Relaxed structures from a DFT study of interstitial H at the coincidence interface of RuAl(110) with O-terminated α-quartz SiO2(0001)

They can include metastable forms and reference structures, such as a clean host or a free molecule. Learned potentials proposed many of the starting structures, and made any amorphous part.

A slab (Al66HO72Ru66Si30, net moment 2.2 μB), relaxed in r2SCAN with the first 38 atoms held:
235
Lattice="0 8.4365 0 -14.9137 0 0 0 0 36.77" pbc="T T F"
Si -7.204 1.386 15.148
Si -12.244 1.448 15.185
Si -4.684 5.603 15.159
Si -9.737 5.685 15.162
Si -14.626 5.866 15.25
Si -2.287 1.564 15.309
O -5.94 1.934 15.997
O -3.353 5.96 16.013
O -13.342 0.714 16.137
O -10.944 1.733 16.104
O -10.786 4.905 16.141
O -5.75 5.009 16.231
O -13.321 6.007 16.181
O -8.534 6.11 16.173
O -8.107 0.61 16.287
O -1.005 1.626 16.315
O -3.445 1.168 16.419
O -0.766 5.387 16.441
Al -2.356 5.418 17.439
Al -5.171 1.172 17.478
Al -14.395 1.254 17.497
Ru -10.044 3.383 17.598
Ru -6.549 3.363 17.613
Al -11.093 0.989 17.743
Al -8.234 5.227 17.739
Al -11.251 5.661 17.727
Ru -9.485 7.542 17.656
Ru -12.856 7.611 17.681
Ru -3.693 7.573 17.708
Al -8.305 1.555 17.815
Ru -0.801 3.388 17.809
Al -14.129 5.356 17.78
Ru -6.838 7.683 17.772
Al -2.236 1.227 17.909
Ru -3.743 3.349 17.896
Al -5.337 5.646 17.859
Ru -0.823 7.485 17.901
Ru -12.723 3.238 17.984
O -13.851 2.838 6.516
O -3.94 2.79 6.52
O -1.363 6.989 6.504
O -8.907 2.719 6.586
O -11.407 6.956 6.597
O -6.419 6.984 6.592
O -14.807 1.983 7.497
O -4.861 2.014 7.595
O -12.311 6.102 7.624
O -2.321 6.218 7.551
O -9.785 1.904 7.669
O -7.322 6.194 7.673
Si -13.894 3.189 8.094
Si -8.885 3.176 8.137
Si -3.903 3.24 8.072
Si -6.386 7.44 8.142
Si -1.37 7.437 8.057
Si -11.424 7.354 8.165
O -2.024 0.366 8.549
O -9.603 4.503 8.648
O -4.53 4.609 8.582
O -12.162 0.229 8.694
O -7.047 0.357 8.651
O -14.597 4.505 8.655
O -2.671 2.876 9.045
O -12.681 2.799 9.082
O -7.62 2.885 9.101
O -10.179 7.028 9.141
O -5.139 7.108 9.112
O -0.158 7.074 9.058
Si -2.125 1.498 9.686
Si -14.579 5.693 9.74
Si -4.608 5.717 9.746
Si -12.166 1.428 9.768
Si -7.102 1.506 9.776
Si -9.632 5.644 9.783
O -10.678 1.659 10.346
O -13.098 5.897 10.349
O -0.686 1.807 10.356
O -8.163 5.87 10.413
O -3.164 5.987 10.425
O -5.652 1.75 10.45
O -3.145 0.978 10.831
O -8.156 1.051 10.916
O -5.642 5.191 10.875
O -13.168 1.053 10.992
O -10.643 5.183 10.966
O -0.664 5.326 10.96
Si -4.581 1.187 11.531
Si -9.639 1.252 11.515
Si -7.1 5.387 11.538
Si -14.644 1.339 11.579
Si -12.116 5.462 11.561
Si -2.138 5.508 11.582
O -5.073 8.215 12.143
O -0.334 0.001 12.245
O -7.546 3.987 12.212
O -2.606 4.081 12.176
O -10.071 8.3 12.213
O -12.646 4.135 12.306
O -9.653 2.457 12.59
O -12.093 6.668 12.631
O -4.419 2.253 12.74
O -14.619 2.487 12.719
O -7.03 6.535 12.671
O -2.111 6.603 12.781
Si -8.616 3.459 13.312
Si -3.534 3.455 13.337
Si -6.039 7.633 13.307
Si -11.106 7.739 13.321
Si -13.642 3.555 13.438
Si -1.216 7.783 13.425
O -6.902 0.408 13.913
O -11.974 0.524 13.894
O -4.506 4.581 13.928
O -9.375 4.741 13.912
O -14.522 4.74 14.098
O -2.161 0.431 14.164
O -7.92 2.687 14.529
O -5.181 6.995 14.503
O -10.321 7.053 14.541
O -12.827 2.853 14.633
O -2.597 2.951 14.567
O -0.221 7.22 14.566
Ru -12.733 1.354 19.647
Ru -6.72 1.248 19.7
Ru -3.725 5.443 19.714
Ru -9.725 5.492 19.737
Ru -0.831 5.544 19.742
Ru -0.733 1.232 19.795
Ru -9.741 1.259 19.776
Ru -3.823 1.291 19.784
Al -8.245 3.376 19.759
Al -5.326 3.401 19.848
Ru -12.7 5.441 19.759
Ru -6.782 5.498 19.776
Al -11.221 7.583 19.754
Al -5.24 7.584 19.804
Al -14.32 3.423 19.93
Al -11.104 3.402 19.912
Al -2.229 3.352 19.893
Al -14.136 7.593 19.856
Al -8.261 7.599 19.86
Al -2.347 7.638 19.882
Al -8.214 1.248 21.872
Al -14.184 1.267 21.913
Al -11.241 1.278 21.888
Al -5.292 1.276 21.91
Al -2.283 1.257 21.895
Ru -12.711 3.38 21.925
Ru -9.694 3.366 21.941
Ru -6.78 3.383 21.895
Ru -3.777 3.369 21.918
Al -14.218 5.49 21.892
Al -11.205 5.478 21.896
Al -8.258 5.505 21.9
Al -5.248 5.475 21.873
Al -2.29 5.493 21.915
Ru -12.692 7.591 21.899
Ru -9.749 7.602 21.913
Ru -6.74 7.588 21.925
Ru -3.792 7.596 21.926
Ru -0.779 7.594 21.915
Ru -0.799 3.374 21.973
Ru -12.719 1.243 24.023
Ru -9.726 1.278 24.01
Ru -6.759 1.264 24.021
Ru -3.773 1.264 24.009
Ru -0.786 1.26 24.013
Al -14.166 3.373 24.036
Al -11.24 3.374 24.019
Al -8.213 3.378 24.044
Al -5.293 3.372 24.001
Al -2.296 3.375 24.037
Ru -12.724 5.503 24.015
Ru -9.729 5.47 24.024
Ru -6.745 5.487 24.009
Ru -3.783 5.487 24.013
Ru -0.783 5.489 24.014
Al -14.219 7.592 24.029
Al -11.217 7.592 24.038
Al -8.263 7.591 24.035
Al -2.268 7.591 24.03
Al -5.261 7.597 24.051
Al -11.221 1.26 26.034
Al -11.232 5.49 26.034
Al -8.234 1.236 26.087
Al -14.225 1.288 26.103
Al -5.257 1.258 26.121
Al -2.277 1.252 26.1
Ru -3.826 3.375 26.091
Ru -0.76 3.376 26.108
Al -14.22 5.462 26.103
Al -8.224 5.514 26.083
Al -5.262 5.493 26.124
Al -2.278 5.497 26.1
Ru -3.737 7.593 26.139
Ru -12.624 3.373 26.237
Ru -9.686 3.377 26.231
Ru -6.812 3.374 26.204
Ru -9.822 7.591 26.25
Ru -6.758 7.595 26.154
Ru -0.721 7.592 26.221
Ru -12.786 7.594 26.261
Al -2.308 3.374 27.984
Ru -9.771 1.194 28.138
Ru -12.657 1.336 28.137
Ru -12.659 5.413 28.139
Ru -9.772 5.556 28.134
Al -14.308 3.374 28.224
Al -5.248 3.375 28.184
Al -5.226 7.593 28.157
Ru -6.757 1.289 28.253
Ru -3.737 1.266 28.321
Ru -0.819 1.268 28.271
Ru -6.757 5.462 28.254
Ru -3.737 5.482 28.321
Ru -0.818 5.48 28.269
Al -8.149 7.594 28.25
Al -2.248 7.592 28.255
Ru -8.393 3.375 28.435
Ru -10.969 3.377 28.469
Ru -14.098 7.593 28.544
Ru -11.487 7.592 28.495
Al -14.14 1.234 30.135
Al -5.271 1.249 30.131
Al -14.143 5.514 30.135
Al -5.271 5.496 30.132
Al -8.33 1.347 30.161
Al -2.225 1.977 30.215
Ru -12.752 3.374 30.224
Al -2.224 4.772 30.213
Al -8.332 5.403 30.159
Ru -9.702 7.593 30.228
Al -11.21 1.289 30.269
Al -11.21 5.46 30.27
H -13.99 7.592 30.252

A slab (Al66HO72Ru66Si30, net moment 1.3 μB), relaxed in r2SCAN with the first 38 atoms held:
235
Lattice="0 8.4365 0 -14.9137 0 0 0 0 36.77" pbc="T T F"
Si -7.204 1.386 15.148
Si -12.244 1.448 15.185
Si -4.684 5.603 15.159
Si -9.737 5.685 15.162
Si -14.626 5.866 15.25
Si -2.287 1.564 15.309
O -5.94 1.934 15.997
O -3.353 5.96 16.013
O -13.342 0.714 16.137
O -10.944 1.733 16.104
O -10.786 4.905 16.141
O -5.75 5.009 16.231
O -13.321 6.007 16.181
O -8.534 6.11 16.173
O -8.107 0.61 16.287
O -1.005 1.626 16.315
O -3.445 1.168 16.419
O -0.766 5.387 16.441
Al -2.356 5.418 17.439
Al -5.171 1.172 17.478
Al -14.395 1.254 17.497
Ru -10.044 3.383 17.598
Ru -6.549 3.363 17.613
Al -11.093 0.989 17.743
Al -8.234 5.227 17.739
Al -11.251 5.661 17.727
Ru -9.485 7.542 17.656
Ru -12.856 7.611 17.681
Ru -3.693 7.573 17.708
Al -8.305 1.555 17.815
Ru -0.801 3.388 17.809
Al -14.129 5.356 17.78
Ru -6.838 7.683 17.772
Al -2.236 1.227 17.909
Ru -3.743 3.349 17.896
Al -5.337 5.646 17.859
Ru -0.823 7.485 17.901
Ru -12.723 3.238 17.984
O -13.85 2.84 6.516
O -3.939 2.791 6.52
O -1.364 6.989 6.505
O -8.907 2.719 6.586
O -11.407 6.955 6.597
O -6.419 6.983 6.592
O -14.807 1.985 7.495
O -4.86 2.015 7.595
O -12.311 6.102 7.625
O -2.322 6.219 7.552
O -9.784 1.904 7.669
O -7.322 6.195 7.674
Si -13.894 3.191 8.093
Si -8.885 3.176 8.137
Si -3.903 3.241 8.072
Si -6.386 7.44 8.143
Si -1.371 7.438 8.057
Si -11.425 7.354 8.165
O -2.023 0.369 8.547
O -7.046 0.359 8.65
O -9.603 4.503 8.647
O -4.53 4.61 8.581
O -12.162 0.23 8.693
O -14.597 4.506 8.655
O -2.671 2.878 9.046
O -12.681 2.8 9.082
O -7.62 2.886 9.101
O -10.18 7.028 9.142
O -5.139 7.109 9.113
O -0.158 7.075 9.058
Si -2.125 1.499 9.686
Si -14.579 5.693 9.74
Si -4.608 5.717 9.746
Si -12.166 1.429 9.768
Si -7.103 1.507 9.776
Si -9.633 5.644 9.784
O -10.679 1.659 10.346
O -13.098 5.898 10.349
O -0.686 1.808 10.357
O -8.164 5.869 10.414
O -3.164 5.987 10.425
O -5.652 1.75 10.451
O -3.146 0.977 10.829
O -8.157 1.05 10.915
O -5.643 5.191 10.874
O -13.168 1.052 10.991
O -10.644 5.182 10.965
O -0.664 5.326 10.96
Si -4.581 1.187 11.531
Si -9.639 1.252 11.515
Si -7.1 5.387 11.538
Si -14.645 1.339 11.579
Si -12.116 5.462 11.561
Si -2.138 5.508 11.582
O -5.073 8.215 12.143
O -0.335 0 12.245
O -7.545 3.987 12.213
O -2.606 4.081 12.176
O -10.072 8.3 12.213
O -12.647 4.135 12.305
O -9.652 2.457 12.59
O -12.093 6.667 12.632
O -4.418 2.252 12.74
O -14.619 2.486 12.719
O -7.03 6.535 12.671
O -2.112 6.603 12.781
Si -8.616 3.459 13.312
Si -3.534 3.455 13.337
Si -6.039 7.633 13.307
Si -11.106 7.739 13.321
Si -13.642 3.555 13.438
Si -1.216 7.783 13.425
O -6.902 0.408 13.913
O -11.974 0.524 13.894
O -4.506 4.581 13.928
O -9.375 4.741 13.912
O -14.522 4.74 14.098
O -2.16 0.431 14.164
O -7.921 2.687 14.529
O -5.181 6.995 14.503
O -10.321 7.054 14.542
O -12.827 2.854 14.633
O -2.596 2.951 14.567
O -0.221 7.22 14.566
Ru -12.733 1.353 19.649
Ru -6.721 1.25 19.703
Ru -3.725 5.444 19.715
Ru -9.726 5.492 19.736
Ru -0.83 5.542 19.744
Ru -0.732 1.233 19.796
Ru -9.742 1.26 19.775
Ru -3.821 1.29 19.784
Al -8.245 3.376 19.757
Al -5.326 3.401 19.847
Ru -12.699 5.441 19.761
Ru -6.782 5.499 19.777
Al -11.222 7.583 19.752
Al -5.239 7.586 19.802
Al -14.318 3.423 19.932
Al -11.105 3.402 19.913
Al -2.23 3.352 19.893
Al -14.139 7.592 19.857
Al -8.26 7.599 19.856
Al -2.344 7.637 19.881
Al -8.217 1.248 21.871
Al -14.184 1.266 21.92
Al -11.239 1.279 21.893
Al -5.288 1.275 21.909
Al -2.283 1.258 21.896
Ru -12.711 3.38 21.926
Ru -9.692 3.366 21.938
Ru -6.779 3.383 21.896
Ru -3.778 3.369 21.918
Al -14.216 5.49 21.899
Al -11.205 5.476 21.902
Al -8.261 5.505 21.899
Al -5.244 5.476 21.872
Al -2.291 5.491 21.917
Ru -12.694 7.592 21.896
Ru -9.751 7.602 21.903
Ru -6.739 7.587 21.918
Ru -3.788 7.595 21.922
Ru -0.779 7.593 21.917
Ru -0.8 3.374 21.973
Ru -12.713 1.242 24.033
Ru -9.723 1.282 24.016
Ru -6.759 1.263 24.018
Ru -3.772 1.263 24.012
Ru -0.793 1.261 24.018
Al -14.168 3.373 24.031
Al -11.235 3.376 24.02
Al -8.208 3.378 24.045
Al -5.288 3.371 24
Al -2.306 3.375 24.042
Ru -12.718 5.505 24.028
Ru -9.726 5.469 24.031
Ru -6.746 5.487 24.006
Ru -3.783 5.487 24.018
Ru -0.79 5.487 24.019
Al -14.218 7.592 24.03
Al -11.213 7.592 24.018
Al -8.268 7.591 24.008
Al -5.252 7.596 24.037
Al -2.271 7.59 24.029
Al -8.238 1.246 26.096
Al -14.232 1.283 26.089
Al -11.204 1.276 26.057
Al -5.26 1.258 26.12
Al -2.282 1.256 26.118
Ru -3.837 3.374 26.103
Ru -0.765 3.375 26.105
Al -14.229 5.466 26.092
Al -11.212 5.477 26.062
Al -8.224 5.509 26.096
Al -5.268 5.49 26.126
Al -2.281 5.49 26.121
Ru -6.766 7.598 26.102
Ru -3.734 7.589 26.142
Ru -12.625 3.373 26.239
Ru -9.683 3.382 26.218
Ru -6.802 3.374 26.216
Ru -9.821 7.594 26.226
Ru -0.733 7.592 26.214
Ru -12.736 7.593 26.288
Al -2.307 3.374 27.995
Ru -12.708 1.335 28.123
Ru -12.71 5.413 28.126
Al -5.263 7.581 28.124
Ru -9.767 1.189 28.192
Ru -6.761 1.288 28.232
Al -14.323 3.373 28.208
Ru -6.756 5.463 28.241
Ru -9.759 5.557 28.191
Al -8.215 7.59 28.164
Ru -3.761 1.281 28.327
Ru -0.797 1.253 28.284
Al -5.277 3.371 28.26
Ru -3.762 5.455 28.334
Ru -0.798 5.491 28.29
Al -2.276 7.588 28.268
Ru -11.019 3.376 28.427
Ru -8.325 3.366 28.448
Ru -11.409 7.59 28.437
Ru -14.087 7.593 28.451
Al -5.211 0.808 30.19
Al -14.111 1.142 30.169
Al -8.308 1.25 30.172
Al -11.265 1.398 30.189
Al -2.259 1.901 30.196
Ru -12.837 3.38 30.202
Al -2.264 4.837 30.199
Al -11.259 5.363 30.184
Al -8.277 5.411 30.193
Al -14.11 5.615 30.173
Al -5.248 5.887 30.218
Ru -6.978 7.601 30.292
H -7.884 8.417 31.515

A slab (Al66O72Ru66Si30, net moment 1.1 μB), relaxed in r2SCAN with the first 38 atoms held:
234
Lattice="0 8.4365 0 -14.9137 0 0 0 0 36.77" pbc="T T F"
Si -7.204 1.386 15.148
Si -12.244 1.448 15.185
Si -4.684 5.603 15.159
Si -9.737 5.685 15.162
Si -14.626 5.866 15.25
Si -2.287 1.564 15.309
O -5.94 1.934 15.997
O -3.353 5.96 16.013
O -13.342 0.714 16.137
O -10.944 1.733 16.104
O -10.786 4.905 16.141
O -5.75 5.009 16.231
O -13.321 6.007 16.181
O -8.534 6.11 16.173
O -8.107 0.61 16.287
O -1.005 1.626 16.315
O -3.445 1.168 16.419
O -0.766 5.387 16.441
Al -2.356 5.418 17.439
Al -5.171 1.172 17.478
Al -14.395 1.254 17.497
Ru -10.044 3.383 17.598
Ru -6.549 3.363 17.613
Al -11.093 0.989 17.743
Al -8.234 5.227 17.739
Al -11.251 5.661 17.727
Ru -9.485 7.542 17.656
Ru -12.856 7.611 17.681
Ru -3.693 7.573 17.708
Al -8.305 1.555 17.815
Ru -0.801 3.388 17.809
Al -14.129 5.356 17.78
Ru -6.838 7.683 17.772
Al -2.236 1.227 17.909
Ru -3.743 3.349 17.896
Al -5.337 5.646 17.859
Ru -0.823 7.485 17.901
Ru -12.723 3.238 17.984
O -13.852 2.836 6.517
O -3.941 2.789 6.521
O -1.363 6.99 6.505
O -8.907 2.72 6.586
O -11.408 6.955 6.597
O -6.42 6.984 6.592
O -14.807 1.982 7.498
O -4.862 2.013 7.596
O -12.311 6.102 7.625
O -2.32 6.216 7.551
O -9.785 1.904 7.668
O -7.321 6.193 7.673
Si -13.894 3.188 8.094
Si -8.885 3.175 8.137
Si -3.904 3.238 8.073
Si -6.386 7.439 8.143
Si -1.371 7.437 8.057
Si -11.425 7.354 8.165
O -2.026 0.364 8.551
O -9.603 4.502 8.649
O -4.53 4.608 8.583
O -12.162 0.228 8.694
O -7.048 0.355 8.652
O -14.596 4.505 8.655
O -2.671 2.875 9.045
O -12.68 2.799 9.082
O -7.62 2.884 9.1
O -10.179 7.027 9.14
O -5.139 7.107 9.112
O -0.158 7.074 9.058
Si -2.125 1.497 9.687
Si -14.579 5.692 9.74
Si -4.608 5.716 9.746
Si -12.165 1.428 9.769
Si -7.102 1.506 9.777
Si -9.632 5.644 9.784
O -10.678 1.659 10.346
O -13.098 5.896 10.349
O -5.651 1.749 10.45
O -0.685 1.806 10.356
O -8.163 5.87 10.413
O -3.164 5.987 10.425
O -3.144 0.979 10.833
O -8.155 1.052 10.918
O -5.642 5.191 10.875
O -13.167 1.053 10.992
O -10.643 5.183 10.966
O -0.664 5.325 10.96
Si -4.582 1.187 11.531
Si -9.639 1.252 11.516
Si -7.1 5.386 11.538
Si -14.644 1.339 11.579
Si -12.116 5.462 11.561
Si -2.138 5.507 11.582
O -5.074 8.215 12.142
O -0.334 0.001 12.245
O -7.547 3.987 12.211
O -2.606 4.08 12.176
O -10.072 8.299 12.213
O -12.645 4.135 12.307
O -9.654 2.456 12.592
O -12.094 6.668 12.632
O -4.42 2.253 12.74
O -14.619 2.487 12.718
O -7.03 6.534 12.672
O -2.111 6.602 12.781
Si -8.616 3.459 13.312
Si -3.534 3.455 13.337
Si -6.039 7.633 13.307
Si -11.106 7.739 13.32
Si -13.642 3.555 13.438
Si -1.216 7.783 13.425
O -6.903 0.407 13.913
O -11.974 0.524 13.895
O -4.506 4.581 13.928
O -9.375 4.741 13.912
O -14.522 4.74 14.098
O -2.16 0.431 14.164
O -7.919 2.687 14.528
O -5.181 6.995 14.503
O -10.321 7.053 14.541
O -12.828 2.853 14.633
O -2.597 2.951 14.567
O -0.221 7.22 14.566
Ru -12.733 1.353 19.649
Ru -6.72 1.249 19.702
Ru -3.724 5.444 19.714
Ru -9.726 5.492 19.736
Ru -0.83 5.542 19.744
Ru -0.732 1.233 19.796
Ru -9.742 1.26 19.775
Ru -3.821 1.291 19.784
Al -8.244 3.376 19.757
Al -5.326 3.401 19.847
Ru -12.7 5.442 19.761
Ru -6.782 5.499 19.776
Al -11.222 7.583 19.752
Al -5.238 7.585 19.802
Al -14.319 3.423 19.932
Al -11.106 3.402 19.912
Al -2.228 3.352 19.894
Al -14.139 7.593 19.857
Al -8.259 7.599 19.856
Al -2.344 7.637 19.881
Al -8.216 1.248 21.87
Al -14.185 1.266 21.921
Al -11.24 1.278 21.892
Al -5.287 1.275 21.909
Al -2.282 1.259 21.898
Ru -12.713 3.38 21.926
Ru -9.693 3.365 21.935
Ru -6.777 3.383 21.895
Ru -3.777 3.369 21.918
Al -14.218 5.49 21.899
Al -11.205 5.476 21.9
Al -8.261 5.504 21.896
Al -5.242 5.476 21.871
Al -2.29 5.491 21.917
Ru -12.694 7.592 21.897
Ru -9.751 7.602 21.903
Ru -6.737 7.588 21.918
Ru -3.787 7.595 21.924
Ru -0.78 7.593 21.92
Ru -0.799 3.374 21.974
Ru -12.715 1.241 24.034
Ru -9.723 1.282 24.012
Ru -6.757 1.263 24.015
Ru -3.771 1.264 24.014
Ru -0.793 1.26 24.022
Al -14.17 3.373 24.034
Al -11.238 3.374 24.017
Al -8.207 3.378 24.04
Al -5.286 3.372 23.999
Al -2.303 3.375 24.043
Ru -12.72 5.505 24.026
Ru -9.726 5.468 24.026
Ru -6.744 5.489 24.002
Ru -3.781 5.488 24.018
Ru -0.79 5.488 24.022
Al -14.219 7.592 24.033
Al -11.213 7.592 24.019
Al -8.266 7.591 24.009
Al -5.251 7.597 24.043
Al -2.273 7.591 24.036
Al -8.235 1.241 26.087
Al -14.232 1.283 26.095
Al -11.205 1.274 26.053
Al -5.26 1.258 26.118
Al -2.282 1.257 26.123
Ru -3.834 3.375 26.102
Ru -0.765 3.376 26.111
Al -14.227 5.466 26.095
Al -11.216 5.475 26.053
Al -8.226 5.508 26.083
Al -5.264 5.492 26.122
Al -2.283 5.493 26.124
Ru -6.765 7.594 26.113
Ru -12.626 3.372 26.24
Ru -9.685 3.377 26.209
Ru -6.801 3.374 26.211
Ru -9.818 7.591 26.224
Ru -3.738 7.593 26.152
Ru -0.732 7.592 26.22
Ru -12.733 7.594 26.292
Al -2.31 3.374 27.999
Ru -12.702 1.334 28.127
Ru -12.703 5.414 28.129
Ru -9.76 1.192 28.172
Ru -6.761 1.287 28.219
Al -14.319 3.374 28.216
Ru -6.762 5.463 28.22
Ru -9.762 5.557 28.169
Al -8.213 7.593 28.189
Al -5.271 7.594 28.156
Ru -3.768 1.284 28.335
Ru -0.798 1.255 28.292
Al -5.276 3.375 28.255
Ru -3.769 5.465 28.335
Ru -0.799 5.493 28.293
Al -2.277 7.593 28.274
Ru -11.007 3.375 28.422
Ru -8.335 3.375 28.42
Ru -11.402 7.591 28.442
Ru -14.082 7.592 28.455
Al -5.249 0.874 30.21
Al -14.104 1.146 30.172
Al -11.236 1.393 30.184
Al -8.272 1.352 30.17
Al -2.265 1.903 30.2
Ru -12.82 3.372 30.207
Al -2.267 4.843 30.199
Al -11.236 5.352 30.184
Al -8.276 5.403 30.168
Al -14.105 5.598 30.173
Al -5.252 5.875 30.209
Ru -6.942 7.594 30.313
